ScBi<sub>2</sub>Na<sub>3</sub>Se<sub>6</sub> [C2/m]; r2SCAN+rVV10; density of states effective mass for electrons: 1.2 mₑ; effective density of states in the conduction band at room temperature: 3.1e+19 per cm³; energy separation to the next conduction band: 0.50 eV; effective hole mass: 0.48 mₑ; m*<sub>DOS</sub>,h: 0.87 mₑ; effective density of states in the valence band at room temperature: 2e+19 per cm³
ZnYNaCl<sub>6</sub> [P-31c]; r2SCAN+rVV10; density of states effective mass for electrons: 1.6 mₑ; effective density of states in the conduction band at room temperature: 5e+19 per cm³; energy separation to the next conduction band: 0.00 eV; effective hole mass: 6.4 mₑ; m*<sub>DOS</sub>,h: 15 mₑ; effective density of states in the valence band at room temperature: 1.4e+21 per cm³
Tl2CuNbS4 [Fddd]; r2SCAN+rVV10; density of states effective mass for electrons: 1.3 mₑ; effective density of states in the conduction band at room temperature: 3.7e+19 per cm³; energy separation to the next conduction band: 0.12 eV; effective hole mass: 1.1 mₑ; m*<sub>DOS</sub>,h: 2.4 mₑ; effective density of states in the valence band at room temperature: 9.2e+19 per cm³
HfMgNa<sub>2</sub>S<sub>4</sub> [P2/m]; r²SCAN; density of states effective mass for electrons: 1.4 mₑ; effective density of states in the conduction band at room temperature: 3.9e+19 per cm³; energy separation to the next conduction band: 1.62 eV; effective hole mass: 1.2 mₑ; m*<sub>DOS</sub>,h: 2.6 mₑ; effective density of states in the valence band at room temperature: 1.1e+20 per cm³